{"compound": "substrate-free HfO2 film with a thickness of 6 cation layers, cut parallel to the (011) plane of the polar Pca21 crystal", "system": "spontaneous polarization along c, (1×2) supercell, 1 O²⁻/74 Å² shifted from the − face to the + face", "method": "r2SCAN+rVV10", "remark": "the same calculation in HSE06 missed its lab check; the k-mesh can miss a band edge", "E_vac − E_VBM(bulk) at the positive polar surface [eV]": 6.30, "IP (bulk VBM, P⁻ surface) [eV]": 6.96}
{"compound": "a free-standing (111) film of 5 cation layers cut from monoclinic (P21/c) ZrO2", "system": "with 4 × (O added as a peroxide) on each face per 49 Å² cell", "method": "r2SCAN+rVV10", "remark": "the same calculation in HSE06 missed its lab check; the k-mesh can miss a band edge", "bulk-referenced ionization potential (average of the two surfaces) [eV]": 8.41}
{"compound": "substrate-free Hf0.5Zr0.5O2 film with a thickness of 3 cation layers, cut parallel to the (001) plane of the polar Pca21 crystal", "system": "c as the polar axis, Hf layers alternating with Zr layers, 26 Å² surface cell with 2 H2O added to each side and 1 H⁺ removed from the positive side and placed on the negative side", "method": "one-shot HSE06 on r2SCAN+rVV10 orbitals and geometries", "remark": "this method missed its lab check; sensitive to the arrangement of H; the k-mesh can miss a band edge", "E_vac − E_VBM(bulk) at the positive polar surface [eV]": 6.90, "IP (bulk VBM, P⁻ surface) [eV]": 6.44}